Calculated properties

Task: estimate the r²SCAN result for a C dangling bond (backed by three Si, a C adatom over a second-layer C) with added H near the interface of SiO2 on the polar faces of 4H-SiC (model 2) (0.4 Å into the amorphous SiO2 from interface 1, the Si face, (0001), of 4H-SiC against SiO2) (remark: one site in one model; a lower structure may be missing; the defect moves or rebonds away from this site; the same calculation in HSE06 missed its lab check).
Answer: binding energy (positive if bound) relative to interstitial H 7.2 Å into the 4H-SiC (Fermi level at the VBM of 4H-SiC) 1.81 eV

Task: estimate the r2SCAN with semicore states result for an O atom (bonded to 2 In and 1 Ga at 1.83 to 2.24 Å) in a-In–Ga–Zn–O with cation ratio In:Ga:Zn = 5:1:3 (defect-free, quenched sample 3) (remark: such values missed their lab check; a learned potential made the glass).
Answer: oxygen-17 quadrupolar coupling C_Q 3.52 MHz

Task: estimate the r²SCAN result for the Cu surface vacancy on C2/m CuAl(20-1) with Al/Cu termination (top atoms shifted to the lowest form found in the cut's own cell, cell with β = 125°) (remark: not checked against measurements; this form of the face wouldn't be stable in equilibrium).
Answer: effective formation energy (stoichiometric bulk reference, 300 °C) 0.05 eV

Task: estimate the optB88-vdW//r2SCAN+rVV10 result for the reaction O-H* + Ti(NMe2)4 → O-Ti(NMe2)3* + HNMe2 (Ti(NMe2)4 = tetrakis(dimethylamido)titanium) on amorphous Al2O3 surface with an OH density of 7.2 nm⁻² (1.11 nm² cell) (remark: not checked against measurements; one patch of a glass that a learned potential made; other bonds change too; the slab has a lower form).
Answer: energy of the separated products relative to the separated reactants -2.06 eV

Q: What does r2SCAN+rVV10 give for Si(111) terminated with 1 ML H (one per top Si atom) and loaded with 1.7 HCl/nm² (1.15 nm² cell) (remark: a rebuilt layer, which a real surface needn't reach)?
A: The mean Bader charge of added Cl bonded to 1 Si is -0.77 e and the average Cl-Si distance for added Cl with 1 bonded Si neighbors is 2.085 Å.

Task: estimate the optB88-vdW//rev-vdW-DF2 result for CH2NC on the Si-terminated IrSi(011) surface (axes b < a < c) (remark: the same calculation in rev-vdW-DF2 missed its lab check).
Answer: reaction energy to form it from the gases CH4, NH3 and H2 2.80 eV

Task: estimate the r2SCAN on r2SCAN+rVV10 geometries result for intact adsorbed HNEt2 on clean NiSi(010) slab (Miller indices referred to the Pnma cell with b shortest) (coverage 0.89 per nm²) (remark: the thin slab distorts; the surface is metastable, as it has a lower form).
Answer: WF after adsorption 3.56 eV

Q: What does rev-vdW-DF2//r2SCAN+rVV10 give for the etch step Cl2(g) → 2 Cl (each on 3 Pd) (Cl2 breaking its Cl-Cl bond) on bare Pd(111) surface (1.05 nm² cell) (remark: not checked against measurements; its electronic state is in doubt)?
A: The E(product) − E(separated reactants) is -3.45 eV.